Calculated properties

1. a-InGaZnO4 functionalized with OH at 6.9 groups/nm², surface O atom (bonded to Ga, and to Zn of the adsorbate; 0.7 Å above the adsorbate-free surface's top heavy atom) beside the adsorbed product of the step O-H* + O-ZnEt* → (O)2Zn* + C2H6 (earlier: ZnEt2 binds at O-H and loses Et as C2H6), θ = 0.86 nm⁻²: r2SCAN+rVV10 (remark: one small patch, and a learned potential made the glass; the surface is metastable, as it has a lower form; the product may have lower forms) oxygen–gallium bond length 1.81 Å, d(O–Zn_ads) 1.80 Å